Compound  Symmetry  System  Functional  Result
As3ReTa  Cm  -  r2SCAN+rVV10  DOS within ~0.2 eV of E_F 0.326 states/eV per atom
SnSi7Ge8  Pm  +2% biaxial strain in the (100) plane  PET-OMat-S (machine-learned potential)  strain energy per atom 7.465 meV atom⁻¹; average in-plane stress (tensile positive) 2.592 GPa